When Fe/Co(0001) (single adatom) is calculated with transition-state theory on r2SCAN+rVV10 with RPBE's prefactor (remark: this method missed its lab check on barriers; only a scale, as the barrier is under 3 kT), the jump rate per path along the easiest diffusion direction at 250 °C is 2.2e+11 s⁻¹ and the jump rate per path along the easiest diffusion direction at 400 °C is 3.8e+11 s⁻¹.